Simulation summary

[PBEsol] BiIn2LaTe3S (No. 6): formation energy = -0.64 eV/atom
[r2SCAN] BaSr (Pmmn): formation energy = 0.02 eV/atom
[HSE06] ZnSr2Te2F2 (No. 115): formation energy = -2.45 eV/atom
[GAM] MnPdLaGe2 (No. 119): formation energy = -0.50 eV/atom
[SevenNet-l3i5 (machine-learned potential)] Al5Ir (No. 140): formation energy = -0.53 eV/atom
[PET-OMat-S (machine-learned potential)] Zn2HgMg2Se5 (No. 160): formation energy = -0.80 eV/atom
[HSE06] Al2B2P3As (No. 156): formation energy = -0.23 eV/atom
[PET-OMat-S (machine-learned potential)] Zr2ZnN (No. 166): formation energy = -1.03 eV/atom
[AM05] Zn5S3Te2 (R3m) (remark: doubtful: it includes the strain energy of another functional's geometry): formation energy = -0.55 eV/atom
[r2SCAN] YAuO2 (R-3m): formation energy = -2.45 eV/atom
[r²SCAN+D3(BJ)] Al2Zn2O5 (No. 46): formation energy = -2.48 eV/atom
[rev-vdW-DF2] HfGa2 (P6/mmm): formation energy = -0.30 eV/atom
[PBEsol] Ba4MgSe5 (R-3m): formation energy = -1.85 eV/atom
[r2SCAN] Ca2Sr6N4Se (No. 160): formation energy = -0.92 eV/atom
[PBEsol] CuMgP (No. 186): formation energy = -0.42 eV/atom
[SevenNet-0 (machine-learned potential)] GaMg2AgS4 (No. 121): formation energy = -0.96 eV/atom
[LDA] Ta3NbAs4O4 (P1) (remark: doubtful: it includes the strain energy of another functional's geometry): formation energy = -1.51 eV/atom
[HSE06+D3(BJ)] LaSc2F3At6 (Cm): formation energy = -2.35 eV/atom
[HSE06] Pb2MgS3 (No. 71) (remark: doubtful: it includes the strain energy of another functional's geometry): formation energy = -0.84 eV/atom
[PBEsol] IrLiS2 (No. 166): formation energy = -0.74 eV/atom
[PET-MAD-S 1.6 (machine-learned potential)] Zn2HgSeTe2 (No. 156): formation energy = -0.50 eV/atom
[mBEEF] In2SiBi2 (No. 12) (remark: doubtful: it includes the strain energy of another functional's geometry): formation energy = 0.31 eV/atom
[optPBE-vdW] ZrWSi2 (No. 11): formation energy = -0.33 eV/atom
[LDA] Zn2Hg2Se3Te (No. 115): formation energy = -0.37 eV/atom